Calculated properties

Within ωB97M-V/SMD//B3LYP-D4, the silicon nitride wet-etch step in which two HF molecules cleave the Si-N bond of the model cluster Si(NH<sub>2</sub>)<sub>2</sub>(OH)-NH<sub>2</sub> in water (3 additional explicit water molecules, 1 M preassociated etchant, associative pathway) (remark: this method missed its lab check) is found to have a ΔE<sub>el</sub>(separated reactants → product complex) of -205.9 kJ mol⁻¹. the aqueous cleavage of the Si-O bond of Si(CH3)2-O in the ring Si(CH3)2O(SiH2O) (a cluster model of a low-k organosilicate) by HF with H3O⁺ (3 further explicit waters, etchant at 1 mol/L, its parts already together, associative path) was studied in ωB97M-V/SMD//B3LYP-D4 (remark: this method missed its lab check), where its ΔE<sub>el</sub>(separated reactants → product complex) equals -161.2 kJ mol⁻¹. the aqueous TaO(OH)<sub>2</sub>-OTaO(OH)<sub>2</sub> + HF<sub>2</sub>⁻ reaction (Ta–O cleavage, Ta<sub>2</sub>O<sub>5</sub> cluster model) (1 explicit waters added, 1 mol/L etchant, incoming group attaches to the metal first) was studied in ωB97M-V/SMD//B3LYP-D4 (remark: this method missed its lab check; includes the metal's uptake of water; the metal may hold too few waters; with so few waters the separated reactants lie too high, so the etchant seems too reactive; forms with a further bridge, which can be much lower, were left out), where its ΔE<sub>el</sub>(separated reactants → product complex) equals -145.0 kJ mol⁻¹. Within ωB97M-V/SMD//B3LYP-D4, the aqueous cleavage of the Ge-Ge bond of Ge(GeH3)(OH)2-GeH3 (a cluster model of germanium) by F⁻ (1 further explicit water, etchant at 1 mol/L, associative path) (remark: this method missed its lab check; with so few waters the separated reactants lie too high, so the etchant seems too reactive) is found to have a ΔE<sub>el</sub>(separated reactants → product complex) of -53.5 kJ mol⁻¹. the aqueous cleavage of the Si-O bond of SiF-O at a corner of the cube Si8O12, whose other corners bear H (a cluster model of SiO2) by HF (associative pathway, 3 additional explicit waters, etchant concentration 1 mol/L) was studied in ωB97M-V/SMD//B3LYP-D4 (remark: this method missed its lab check), where its ΔE<sub>el</sub>(separated reactants → product complex) equals -27.3 kJ mol⁻¹. Ge–Ge bond rupture on H₂O attack in aqueous medium (germanium represented by the cluster Ge(OH)F<sub>2</sub>–GeH<sub>3</sub>) (associative route in pure H₂O, 3 explicit waters in addition to the reactants) was studied in ωB97M-V/SMD//B3LYP-D4 (remark: this method missed its lab check), where its ΔE<sub>el</sub>(separated reactants → product complex) equals -22.6 kJ mol⁻¹.